Computed values

compound	space group	functional	K_0 [GPa]
Nb₂Ti₂GeSi	P4mm	MACE-MPA-0 (machine-learned potential)	153
CdGa₄Bi₄Te	R3m	MACE-MPA-0 (machine-learned potential)	40
Sc3InAl2N6	Pmmm	GGA-PBEsol	214
LaIBr₂	Cmc2₁	rVV10	23